Calculated properties

Compound  Case  Method  Remark  Result
dissociation of adsorbed RuCl(CO)₃ into adsorbed Ru(CO)₃ and Cl on Ru(0001)  -  r2SCAN+rVV10//rev-vdW-DF2  this method puts whole depositions too far uphill  reaction energy (each species adsorbed separately) -0.17 eV
dissociation of adsorbed CH₂C(O)CHC(CH)O into adsorbed CH₂C(O)CHC(C)O and H on Mo(111)  -  optB88-vdW//rev-vdW-DF2  not checked against measurements  reaction energy (each species adsorbed separately) -0.64 eV
amorphous HfO₂ surface with an OH density of 6.7 nm⁻²  reaction O-H* + HfCp(OMe)3 → O-Hf(C5H5)(OMe)2* + MeOH (HfCp(OMe)3 = (cyclopentadienyl)trimethoxohafnium) at a full inhibitor layer of bis(dimethylamino)dimethylsilane (bound by SiMe2(NMe2)2 + H* → SiC4H12N* + C2H7N; 1.7 per nm²), surface cell area 1.19 nm²  HSE06-D3(BJ)//r2SCAN+rVV10  not checked against measurements; includes a rearrangement of the surface; one patch of a glass that a learned potential made  reaction energy (from the separated reactants to the adsorbed products) -0.99 eV; reaction energy (from the separated reactants to the separated products) -0.36 eV
amorphous SiO₂ surface with an OH density of 4.1 nm⁻²  reaction [C2H3O2]* + MoOCl4 → Cl* + [C2H3O2]MoOCl3 at a full inhibitor layer of acetic acid (bound by AcOH + OH* → C2H3O2* + H2O; 3.4 per nm²), less one molecule per cell,, surface cell area 1.45 nm²  rev-vdW-DF2//r2SCAN+rVV10  not checked against measurements; one patch of a glass that a learned potential made; the slab has a lower form  reaction energy (from the separated reactants to the adsorbed products) -0.59 eV; reaction energy (from the separated reactants to the separated products) 0.13 eV
reaction Rh(hfac)* + H* → Rh* + Hhfac* on Rh(111)  Hhfac: hexafluoroacetylacetone (enol), hfac: hexafluoroacetylacetonate  rev-vdW-DF2  this method puts whole depositions too far uphill  reaction energy (each species adsorbed separately) 0.16 eV
clean (111) surface of copper  reaction Si(nPr)(OMe)3 → C6H15O3Si* + H* (by C-H scission; Si(nPr)(OMe)3 = trimethoxy(propyl)silane), surface cell area 1.48 nm²  optB88-vdW//r2SCAN+rVV10  not checked against measurements  reaction energy (from the separated reactants to the adsorbed products, with the surface annealed) -0.22 eV
dissociation of adsorbed CH₃CHC into adsorbed CH₂CHC and H on Ir(111)  -  RPBE//rev-vdW-DF2  not checked against measurements  reaction energy (each species adsorbed separately) 0.27 eV